Ge2 S6 Sn1 (space group Fdd2) / PBEsol / directional harmonic mean hole mass ⟨1/m_h*⟩⁻¹: 1.794 m_e / VRH shear modulus G: 5.69 GPa / Young's modulus E in the Hill approximation: 13.97 GPa / Poisson's ratio from the Hill-averaged bulk and shear moduli: 0.228 / longitudinal sound speed in the polycrystalline material: 2.348 km s⁻¹
Mo2 S7 Se1 W2 (space group P3m1), ε_biax = +0.75% in the (0001) plane / SCAN0 / calculated minimum direct band gap: 2.541 eV
Mo3 Ta1 Ti2 (space group Cmmm), ε_[100] = +2%, uniaxial / EAM (force field) / strain-induced change in total energy: 4.814 meV atom⁻¹ / uniaxial stress (+ tensile, − compressive): 4.701 GPa
Li3 S1 Se3 Ta1 (space group R3m) / PBEsol / average high-frequency dielectric constant: 3.371 / directionally averaged long-wavelength refractive index: 1.836 / signed birefringence (n_ε − n_ω): -0.031
SrZrO3 (strontium zirconium oxide) (space group R3c) / Hartree-Fock / calculated E_gap: 13.96 eV
CsKScBiS4 (space group P2/m) / PBEsol / low-frequency dielectric constant: 20.0
Ga2 O5 Si1 (space group Pnnm) / PBEsol / enthalpy of formation: -2.27 eV per atom
Cu3 Ru1 (space group P-6m2) / r2SCAN (remark: doubtful) / average electron speed at the Fermi level: 4.676 10⁵ m/s
Al3 As3 In1 Sb1 (space group P3m1), under biaxial strain of +3% in the (10-10) plane, other dimensions fixed / HSE06 / lowest ω_opt(Γ) (< 0 if imaginary): 44.47 1/cm
Cd2 Se1 Te3 Zn2 (space group C2), lattice fixed to that of Zn2Cd2STe3 / PBEsol / lowest ω_opt(Γ) (< 0 if imaginary): 37.83 1/cm
Ag1 K3 Te1 (space group P6_3/m) / SOGGA / calculated E_gap: 0.00 eV
Cd1 Hf5 (space group P4/mmm), ε_[100] = +2%, uniaxial / SevenNet-l3i5 (machine-learned potential) / average volume per atom: 22.4 Å³ per atom